DFT results

The (211) surface of cubic Y12Ni6Pb (space group Im-3, #204) was studied in r²SCAN, where its surface energy equals 1.16 J/m².

Within r²SCAN, cubic PaPd2Sn (space group Fm-3m, #225) is found to have a largest atomic moment of 0.60 μB, a magnetisation of 0.11 T, a size of the spin polarisation at Fermi level of 12 % and a lead of parallel spins over the best other order of 16 meV per magnetic atom.

Within HSE06, monoclinic LiSi2O4(OH) (space group C2/m, #12) is found to have a theoretical band gap of 6.32 eV.

Within r2SCAN+rVV10, Na6(PO4)2·H2O (space group C2/c) is found to have a bulk modulus of 57 GPa.